r²SCAN with spin–orbit coupling predicts that free holes in monoclinic Ba2YCu5S6 in No. 12 (remark: The undoped crystal's own electrons and holes change the coefficient by 10 μV/K or more up to 10¹⁸ per cm³ at 900 K, and the second set's often at heavier doping and lower temperature too. Those values hang on the gap, and on giving electrons and holes the same relaxation time. r2SCAN usually makes a gap too narrow. HSE06 gives these bands a gap of 1.83 eV) has a Seebeck coefficient at 900 K (doping 1e+18 per cm³) of 557 μV/K, a Seebeck coefficient at 900 K (doping 1e+19 per cm³) of 501 μV/K, a Seebeck coefficient at 900 K (doping 1e+20 per cm³) of 309 μV/K and a Seebeck coefficient at 900 K (doping 1e+21 per cm³) of 142 μV/K. r²SCAN with spin–orbit coupling gives rhombohedral TlLuTe2 in No. 166 (remark: The undoped crystal's own electrons and holes change the coefficient by 10 μV/K or more up to 10¹⁸ per cm³ at 900 K, and the second set's often at heavier doping and lower temperature too. Those values hang on the gap, and on giving electrons and holes the same relaxation time. r2SCAN usually makes a gap too narrow. HSE06 gives these bands a gap of 0.79 eV) a undoped Seebeck coefficient (600 K) of 156 μV/K and a undoped Seebeck coefficient (900 K) of 99 μV/K. DFT-r2SCAN gives layered perovskite BaLa2In2O7 a highest polar longitudinal frequency of 667 cm-1. r²SCAN+rVV10 predicts that BaSb in P-62m (at 300 K) has a median free path (heat carriers) of 27 nm, a median speed (heat carriers) of 1.6 km/s and a median lifetime (heat carriers) of 15 ps. DFT-r2SCAN predicts that the Te 3d core level of rhombohedral Te2Se in No. 160 (reference: NiTe2, in space group 164) has a binding energy from the valence band top of 573.10 eV, a binding energy shift of 0.48 eV, an initial state part of the shift of 0.15 eV and a screening part of the shift of 0.33 eV. HSE06 with spin–orbit coupling predicts that free holes in rhombohedral ordered Hg0.5Cd0.5Te0.5Se0.5 in No. 160 has a highest power factor over relaxation time (300 K) of 3.2 ×10¹⁰ W/(m K² s), a highest power factor over relaxation time (600 K) of 9.5 ×10¹⁰ W/(m K² s) and a highest power factor over relaxation time (900 K) of 16 ×10¹⁰ W/(m K² s). r²SCAN+rVV10 gives triclinic C14H12Co3N2O12 in No. 2 a rms displacement along one axis at 298 K (N) of 0.105 Å, a rms displacement along one axis at 298 K (H) of 0.172 Å, a rms displacement along one axis at 298 K (Co) of 0.092 Å, a rms displacement along one axis at 298 K (C) of 0.101 Å and a rms displacement along one axis at 298 K (O) of 0.115 Å. DFT-r2SCAN predicts that Sr6Fe(CN2)2N3 in P21212 (at 300 K) has a frequency below which heat is carried in 100 nm grains (50%) of 58 cm-1 and a frequency below which heat is carried in 100 nm grains (90%) of 186 cm-1. DFT-r2SCAN predicts that Na3ScCl6 in P21/c has a rms displacement at 298 K (Cl, a) of 0.159 Å, a rms displacement at 298 K (Cl, b) of 0.150 Å and a rms displacement at 298 K (Cl, c) of 0.164 Å. DFT-r2SCAN predicts that YAg2InO4 in P-3m1 (at 600 K) has a frequency below which heat is carried (50%) of 77 cm-1 and a frequency below which heat is carried (90%) of 217 cm-1. DFT-r2SCAN predicts that tetragonal MgZrPd2Bi2 in No. 122 (calculated at 600 K) has a frequency below which heat is carried in 100 nm grains (50%) of 42 cm-1 and a frequency below which heat is carried in 100 nm grains (90%) of 79 cm-1. DFT-r2SCAN predicts that CuAu-ordered GaAs0.5P0.5 (calculated at 600 K) has a cubic forces at classical thermal displacements percent of harmonic of 22, a four phonon percent of heat carrying phonons scattering of 15 and a tunnelling percent of conductivity of 0.00. r²SCAN with spin–orbit coupling gives tetragonal yttrium titanium oxysulfide in No. 139 (remark: The undoped crystal's own electrons and holes change the coefficient by 10 μV/K or more up to 10¹⁸ per cm³ at 900 K, and the second set's often at heavier doping and lower temperature too. Those values hang on the gap, and on giving electrons and holes the same relaxation time. r2SCAN usually makes a gap too narrow. HSE06 gives these bands a gap of 1.91 eV) a undoped Seebeck coefficient with scattering by density of states (600 K) of -46 μV/K and a undoped Seebeck coefficient with scattering by density of states (900 K) of -218 μV/K. r²SCAN with spin–orbit coupling gives electrons in Tl3VSe4 in I-43m a Seebeck coefficient at 900 K (doping 1e+18 per cm³) of -822 μV/K, a Seebeck coefficient at 900 K (doping 1e+19 per cm³) of -626 μV/K, a Seebeck coefficient at 900 K (doping 1e+20 per cm³) of -428 μV/K and a Seebeck coefficient at 900 K (doping 1e+21 per cm³) of -230 μV/K. DFT-r2SCAN predicts that Co2MnSe4 in C2/m (at 600 K) has a median speed (heat carriers along the worst direction) of 1.1 km/s and a median lifetime (heat carriers along the worst direction) of 3.1 ps. DFT-r2SCAN gives cubic strontium lutetium oxide in No. 227 an energy above hull of 39 meV/atom, a cohesive energy of 6.71 eV/atom and a density of 7.51 g/cm³.